Compound, Symmetry, System, Method, Remark, Surface energy σ [J/m^2]
SrAgGe3 (100), "I4mm, #107", thickness t = 6.8 Å, PET-OMat-S (machine-learned potential), -, 0.52
RhPd2In6 (11-20), "P-3m1, #164", thickness t = 4.5 Å, PET-MAD-S 1.6 (machine-learned potential), -, 0.96
Sc2In3N5 (11-20), "R3m, #160", thickness t = 7.0 Å, HISS, doubtful: it includes the strain energy of another functional's geometry, 1.66
Ba3In2Ge2 (100), "Immm, #71", thickness t = 11.2 Å, r²SCAN, -, 0.74
CaMnFeGe2 (100), "I-4m2, #119", thickness t = 7.7 Å, GGA-PBEsol, -, 1.59
MgScAu2 (110), "Fm-3m, #225", thickness t = 11.7 Å, r²SCAN+SOC, doubtful: it includes the strain energy of another functional's geometry, 1.14
Sc5Ru4Au (101), "P4/mmm, #123", thickness t = 9.4 Å, HSE, doubtful: it includes the strain energy of another functional's geometry, 2.20
La5PSe4 (100), "I4/mmm, #139", thickness t = 8.5 Å, PET-MAD-S 1.6 (machine-learned potential), -, 1.11